Simulation summary

## rhombohedral Ca4IrO6 (R-3c, No. 167), In_Ca (8-fold site), substituted fraction x = 1/16
r²SCAN results
total magnetic moment per cell: 3 μB
highest spin moment of any atom: 0.445 μB

## Mg3BN3 (P4/mmm), Cd substituting for B, 1 in 4
r²SCAN results
remark: doubtful
total magnetic moment per cell: 1 μB
highest spin moment of any atom: 0.246 μB

## AlSb (F-43m), Ta substituting for Al, 1 in 27
TASK results
total magnetic moment per cell: 1.982 μB
highest spin moment of any atom: 1.473 μB

## orthorhombic Ca2ZrO4 (Pbam, No. 55), P_O (5-fold site), substituted fraction x = 1/16
GGA-PBEsol results
total magnetic moment per cell: 1 μB
highest spin moment of any atom: 0.450 μB

## Al7P4As3 (Cm), neutral Al vacancy (site 4 of 7), 42-atom cell
LDA results
remark: doubtful: the moment doesn't fit the electron count, so bands are partly filled on this k-mesh
total magnetic moment per cell: 2.538 μB
highest spin moment of any atom: 0.531 μB

## CuAu-ordered copper indium sulfide (P-4m2, No. 115), Au_In, substituted fraction x = 1/8
B1WC results
remark: doubtful
total magnetic moment per cell: 0.248 μB
highest spin moment of any atom: 0.030 μB

## cinnabar-type HgSe (P3221), Bi substituting for Se, 1 in 12
rev-vdW-DF2 results
remark: doubtful
total magnetic moment per cell: 0.332 μB
highest spin moment of any atom: 0.076 μB

## Ba6SSe5 (C2/m), P substituting for Se (site 2 of 3), 1 in 15
GGA-PBEsol results
total magnetic moment per cell: 1 μB
highest spin moment of any atom: 0.606 μB

## GaAl2BN4 (I-4), Sn substituting for Ga, 1 in 5
r²SCAN results
remark: doubtful: the moment doesn't fit the electron count, so bands are partly filled on this k-mesh
total magnetic moment per cell: 0.556 μB
highest spin moment of any atom: 0.050 μB

## VMn2Se3 (Pm), neutral Se vacancy (next to 2 Mn and 2 V), 24-atom cell
r2SCAN+rVV10 results
total magnetic moment per cell: 0.089 μB
highest spin moment of any atom: 4.008 μB

## rhombohedral KCrS2 (potassium chromium disulfide) (R3m, No. 160), Pt_Cr, substituted fraction x = 1/7
r²SCAN results
total magnetic moment per cell: 17 μB
highest spin moment of any atom: 2.939 μB

## orthorhombic ordered CdSe0.5Te0.5 (Pmc21, No. 26), Sb_Se, substituted fraction x = 1/8
GGA-PBEsol results
remark: doubtful: the moment doesn't fit the electron count, so bands are partly filled on this k-mesh
total magnetic moment per cell: 0.500 μB
highest spin moment of any atom: 0.112 μB

## monoclinic HfGe2SiO8 (Pm, No. 6), neutral V_Si, simulation box of 48 atoms
GGA-PBEsol results
remark: doubtful: the moment doesn't fit the electron count, so bands are partly filled on this k-mesh
total magnetic moment per cell: 3.858 μB
highest spin moment of any atom: 0.514 μB

## trigonal Mg2SiO4 (magnesium orthosilicate) (P-3m1, No. 164), Bi_Mg (site 2 of 2), substituted fraction x = 1/12
r²SCAN results
total magnetic moment per cell: 1 μB
highest spin moment of any atom: 0.197 μB

## KCa2O6I (R3), Sr substituting for K, 1 in 4
r2SCAN+D3(BJ) results
remark: doubtful
total magnetic moment per cell: 0.481 μB
highest spin moment of any atom: 0.024 μB

## tetragonal Ag2TlAlS4 (I-4, No. 82), Zn_Ag (site 1 of 2), substituted fraction x = 1/8
r²SCAN results
remark: doubtful
total magnetic moment per cell: 0.333 μB
highest spin moment of any atom: 0.037 μB